an antipolar Pbca HfO2 (201) slab in vacuum (8 cation layers) (indexed in a 10.0 × 5.2 × 5.0 Å basis, double-sided H2O adsorption, 3 per side per 74 Å² cell) was studied in r2SCAN+rVV10 (remark: not checked against measurements; sensitive to the arrangement of H), where its ⟨M–O⟩ bond length of 3-coordinated O at the lower-vacuum-level termination equals 2.09 Å, its mean Bader charge on O atoms coordinated by 3 cations on the lower-vacuum-level face equals -1.30 e, its mean bond distance of OH attached to 1 cation on the side with the lower vacuum level equals 1.97 Å, its mean Bader charge on OH coordinated to 1 cation on the lower-vacuum-level side equals -0.65 e, its mean bond length of OH with 2 nearest-neighbour cations at the face of lower vacuum energy equals 2.19 Å and its mean Bader charge on OH coordinated to 2 cations on the lower-vacuum-level side equals -0.69 e.

Within ωB97X-D3(BJ), the gas-phase ligand exchange MoCp2Cl2 + BH3 → MoHCp2Cl + BH2Cl is found to have a length of the reacting Mo–Cl bond in the first reactant of 2.44 Å, a Mayer bond order of the reacting Mo-Cl bond in the first reactant of 0.91, a q(Mo) (Hirshfeld, reactant 1) of 0.50 e, a second reactant's reacting B–H bond length of 1.20 Å, a Mayer bond order (MBO) of the reactive B–H bond in the second reactant of 0.98 and a Hirshfeld charge on B in the second reactant of 0.18 e.

Within DD-PBE0 on HSE06 geometries, cadmium on a lattice site (CdGe) in Ge-I (at the measured lattice, charge 0, spin 1, about C3v symmetry, nucleus: Cd with 4 Ge at 2.51 to 2.57 Å, part of the defect, 2.57 Å from the atom with the most spin) (remark: probably depends on the cell's size; sensitive to the k-mesh; rough, as it's sensitive to the k-mesh; the isotropic part lacks core polarization) is found to have a ¹¹¹Cd isotropic hyperfine coupling constant of 50.9 MHz and a ¹¹¹Cd dipolar hyperfine constant A_dip (A∥ = A_iso + 2A_dip) of 19.1 MHz.

The etch step (*O)3SiF + Cl2(g) → (*O)2SiClF + *OCl (Cl2 breaking the Si-O back bond) on amorphous SiO2 with 4.1 OH per nm² (at the Si that starts bonded to F at 1.59, O at 1.60, O at 1.63 and O at 1.63 Å, whose 1.63 Å bond breaks, 1.45 nm² cell) was studied in RPBE//r2SCAN+rVV10 (remark: r2SCAN+rVV10 missed its lab check on barriers; a lower path may exist; a spin crossing wasn't calculated; its electronic state is in doubt; one patch of a glass that a learned potential made; one site of one small amorphous model; the reference surface relaxed to a lower form; the surface is metastable, as it has a lower form), where its reaction barrier measured from the adsorbed initial state equals 3.15 eV, its E(TS) − E(separated reactants) equals 3.19 eV, its back-reaction barrier equals 2.18 eV and its effective activation energy E_a,eff (greatest rise from any state to any later state) equals 3.19 eV.

Within HSE, Ti on C's site in C (space group Fd-3m) (net spin 0 μB at charge 0 and 1 μB at charge -1) is found to have an E(0/1-) - E_VBM of 4.16 eV and an E_CBM - E(0/1-) of 1.13 eV.

the reaction Ni(iPr-dad)2* → Ni(CH3CH(CH3)NCHCHNC(CH3)CH3)(iPr-dad)* + H* on Ni/Si-terminated NiSi(111) precovered with 3.9 CH3 per nm² (1.54 nm² cell, iPr-dad: 1,4-diisopropyl-1,4-diazabutadiene) was studied in RPBE//rev-vdW-DF2 (remark: it binds differently on the clean surface), where its coverage-induced shift of the transition-state energy from its clean-surface value, both relative to the gas phase equals 1.34 eV.

Within HSE, aluminum in an interstitial position (Al_i) in zinc blende GaP (in the q = +1 charge state) is found to have a minimum principal value of the onsite force-constant tensor Φ_ii of the aluminum atom of 8.3 eV/Å², an intermediate principal value of the onsite force-constant tensor Φ_ii of the aluminum atom of 8.3 eV/Å² and an on-site force constant of Al along the stiffest direction of 14.8 eV/Å².

NH3/D0_23-ZrAl3(110) (Al-terminated) was studied in rev-vdW-DF2 (remark: this method missed its lab check), where its binding energy to the surface (negative if bound) equals -0.93 eV.

Within r2SCAN molecular dynamics, the recoil ejection of ZnF from the surface of rearranged form of fluorinated wurtzite ZnO(10-10), with F (kick along the outward normal to the group ZnF as a whole with ligands that it shared with its neighbours, which has 3 Zn-F, 1 Zn-O and 1 F-Zn bonds to the surface and whose Zn lies 1.34 Å below the highest atom, 1.34 nm² cell at 0 K, one trajectory after a recoil of 6.119 eV, the departing fragment being the kicked atoms with any ligands that hung on them, less any that have broken away) (remark: may be off, as the trajectory didn't conserve energy well) is found to have a peak force opposing the fragment's departure of 4.16 eV/Å and a Δz at F_max for the departing fragment of 0.46 Å.

Within rev-vdW-DF2, the reaction HCHO* → CH2* + O* on Ir(100) (remark: not checked against measurements) is found to have an energy of reaction with all species adsorbed separately of -0.21 eV.

An O atom (neighbours Ga at 1.95 Å (which has 4 O), Zn at 1.98 Å (4 O), In at 2.14 Å (5 O), In at 2.27 Å (6 O)) in non-crystalline In–Ga–Zn oxide with [In]:[Ga]:[Zn] = 5:1:6 (non-defective cell, melt-quench realization 6, spectrum broadened by 1 eV, photon energies calibrated using the experimental ZnO peak) was studied in r2SCAN with a full core hole (remark: not checked against measurements; a learned potential made the glass), where its O K-edge absorption intensity at the top of peak 1 of 4 (as a cross section) equals 1.07 Mb, its O K-edge XAS intensity at the top of peak 2 of 4 (as a cross section) equals 0.93 Mb, its σ_abs at the 3rd of 4 O K-edge peaks equals 0.86 Mb and its peak absorption cross section σ_peak at the oxygen K edge (4th peak out of 4) equals 0.35 Mb.

A vacancy of Ge next to interstitial H in alpha-quartz GeO2 (space group P3121) (charge 0, spin 1/2, about C1 symmetry, nucleus: O with 1 O at 1.45 Å and 1 Ge at 1.81 Å, part of the defect, 2.93 Å from the atom with the most spin) was studied in PBEsol on HSE06 geometries, where its isotropic part of the ¹⁷O hyperfine tensor equals -0.60 MHz, its ¹⁷O dipolar hyperfine coupling T (A∥ = a_iso + 2T) equals -6.14 MHz, its ¹⁷O quadrupolar coupling constant C_Q equals -17.4 MHz and its atomic spin population (Voronoi partitioning) equals 0.033 electrons.